Computed values

[HSE] interstitial N near the interface of SiO2 on Si3N4, 1.1 Å into the amorphous SiO2 from interface 2, bonded to 1 N + 1 Si at charge +1, bonded to 3 Si at charge -3 (remark: one site in one model; a metastable level; includes a wider rearrangement of the stack; the defect moves or rebonds away from this site; not converged with the cell's size; an unsure charge correction; this method missed its lab check; includes rebonding): vertical CTL (-2 → -3) referenced to the VBM of a-Si3N4 = 4.36 eV, Franck-Condon relaxation energy in charge state -3 after the vertical transition from -2 = 2.22 eV, vertical CTL (-3 → -2) referenced to the VBM of a-Si3N4 = 0.77 eV, Franck-Condon relaxation energy in charge state -2 after the vertical transition from -3 = 1.37 eV, total mass-weighted displacement, -2/-3 = 6.6 amu^½ Å